Simulation summary

We ran HSE06@PBE on Cs<sub>2</sub>CaSnBr<sub>6</sub> (space group P4/mmm) (under 0.5 GPa pressure) and found that its calculated E<sub>g</sub> is 1.68 eV.